DFT results

MACE-MPA-0 (machine-learned potential) gives InB3P4 (space group Cm) (remark: without LO-TO splitting) a maximum zone-center phonon frequency (no LO-TO splitting) of 567 cm⁻¹.